Calculated properties

Compound  Space group  System  Theory  Remark  Result  experimental value
LiLuCl4  I41/a  -  DFT-HSE06  -  theoretical E<sub>g</sub> 6.24 eV  -
AlAu<sub>2</sub>BSe<sub>4</sub>  I-4, tetragonal  -  PET-OMAD-S+D3(BJ) (machine-learned potential)  -  ΔH<sub>f</sub> -0.12 eV/atom  -
NbY<sub>3</sub>O<sub>7</sub>  Cmcm, orthorhombic  +2.4% biaxial strain in the (001) plane  DFT-r2SCAN  -  V/N 13.5 Å^3/atom  -
Cu<sub>2</sub>GeTe<sub>3</sub>  Fdd2, orthorhombic  -  DFT-PBEsol  -  ΔH<sub>f</sub> -0.06 eV/atom  Cu2GeTe3 (phase not stated): formation enthalpy = -92 kJ/mol (298 K, EMF)
Ag<sub>2</sub>NaRbSe<sub>2</sub>  C2/m, monoclinic  -  r2SCAN+D3(BJ)-ATM  -  m<sub>e</sub>* 0.65 m0  -
Tl<sub>4</sub>C<sub>2</sub>SeS<sub>5</sub>  C2, monoclinic  -  HLE16  doubtful  orientationally averaged effective hole mass (harmonic average) 2.078 m0  -
Fe3SnTe2  P63/mmc  -  rVV10  without LO-TO splitting  highest Γ-point phonon frequency 283 1/cm  -
cubic WO<sub>3</sub>  -  at 10 GPa  DFT-PBEsol  doubtful  orientationally averaged effective hole mass (harmonic average) 1.652 m0  -
MoW<sub>3</sub>S<sub>8</sub>  Imm2, orthorhombic  at 8 GPa  r2SCAN+D3(BJ)  -  V/N 16.2 Å^3/atom  -
In<sub>2</sub>Rh  Fm-3m, cubic  -  DFT-PBEsol  -  density of states within about 0.4 eV of the Fermi energy 0.496 states/eV per atom; G<sub>Hill</sub> 31.55 GPa; modulus of elasticity (Hill average) 86.29 GPa; single-crystal elastic constant C11 150.2 GPa; single-crystal elastic constant C12 87.66 GPa; single-crystal elastic constant C44 31.75 GPa  -
Ni<sub>2</sub>Fe<sub>7</sub>  P-3m1, trigonal  +1.2% biaxial strain in the (0001) plane  DFT-HSE06  -  theoretical E<sub>g</sub> 0.00 eV  -
Ag<sub>3</sub>Na<sub>3</sub>As<sub>2</sub>  R-3m, rhombohedral  -  GW (G0W0@r2SCAN)  -  theoretical min. direct gap 0.915 eV; median optical transition energy E<sub>med</sub> 2.759 eV  -
Ag<sub>4</sub>Ni<sub>3</sub>Rh  R3m, rhombohedral  -  PET-OMat-S (machine-learned potential)  -  lowest zone-center optical phonon frequency (negative if imaginary) 33.53 1/cm  -
Ga<sub>2</sub>CuSc  Cmcm, orthorhombic  -  DFT-PBEsol  -  density of states within about 0.2 eV of the Fermi energy 0.427 states/eV per atom; G<sub>Hill</sub> 60.37 GPa; modulus of elasticity (Hill average) 152.2 GPa; ν<sub>H</sub> 0.260; aggregate compressional wave velocity V<sub>P</sub> 5.310 km s⁻¹; v<sub>t</sub> (polycrystal) 3.023 km s⁻¹  -
Mo<sub>2</sub>PrSi<sub>2</sub>C  P4/mmm, tetragonal  -1.5% biaxial strain in the (001) plane  PBEsol+DMFT  -  largest long-lived d-shell local moment in the paramagnetic state 0.125 μ_B; largest instantaneous d-shell magnetic moment 1.717 μ_B; ratio of the quasiparticle effective mass to the band mass 1.090  -
CrMo<sub>2</sub>NbN<sub>2</sub>  P4mm, tetragonal  +3% biaxial strain in the (001) plane, other dimensions held  PBEsol+DMFT  -  largest long-lived d-shell local moment in the paramagnetic state 2.887 μ_B; largest instantaneous d-shell magnetic moment 3.253 μ_B  -
TiPt8  I4/mmm  -3% uniaxial strain along [110], other dimensions held  DFT-PBEsol  -  density of states within about 0.2 eV of the Fermi energy 0.874 states/eV per atom; E(ε) − E(0) 16.90 meV/atom; uniaxial stress σ (positive in tension) -12.46 GPa  -
C<sub>4</sub>H<sub>6</sub>O<sub>2</sub>  P2<sub>1</sub>/c, monoclinic  -  DFT (LDA)  -  theoretical E<sub>g</sub> 3.47 eV  -
AlPd<sub>2</sub>Y  P6<sub>3</sub>/mmc, hexagonal  +1% biaxial strain in the (0001) plane  WC  -  density of states within about 0.2 eV of the Fermi energy 0.567 states/eV per atom  -
Sc<sub>3</sub>YLi<sub>4</sub>Te<sub>8</sub>  C2/m, monoclinic  -  HISS+SOC  -  theoretical E<sub>g</sub> 1.26 eV  -
anticotunnite Mg<sub>2</sub>Ge  -  -  CHGNet 0.3.0 (machine-learned potential)  -  V/N 20.6 Å^3/atom  -
CuInGeS4  I-4  -  PET-OMAD-S+D3(BJ) (machine-learned potential)  -  bulk elastic modulus 46 GPa  -
GaNiCr<sub>4</sub>C<sub>2</sub>  P-6m2, hexagonal  -  DFT-PBEsol  -  V/N 10.4 Å^3/atom  -
MoCo2Pt  P4/mmm  -  optB86b-vdW+SOC  -  magnetic moment per atom 0.10 μB per atom  -